Computed values

- copper (Cu) (Fm-3m, no. 225), substitutional Ag-Cl pair (both on Cu sites), supercell with 108 lattice sites: PBEsol on rescaled r²SCAN geometries (remark: not checked against measurements; only an order of magnitude, with no vibrational entropy) log10 of the equilibrium association constant K = [XY]/([X][Y]) in dilute solution at 100 °C (pair and free-solute concentrations per host atom) 2.3, log10 of the equilibrium association constant K = [XY]/([X][Y]) in dilute solution at 400 °C (pair and free-solute concentrations per host atom) 1.9